Simulation summary

* Al<sub>4</sub>Pd<sub>8</sub>Ca in I4/mmm, tetragonal: r²SCAN interband ε<sub>2</sub> at 0.5 eV 93, interband ε<sub>2</sub> at 0.75 eV 54, interband ε<sub>2</sub> at 1 eV 38, interband ε<sub>2</sub> at 1.25 eV 29, interband ε<sub>2</sub> at 1.5 eV 22, interband ε<sub>2</sub> at 2 eV 13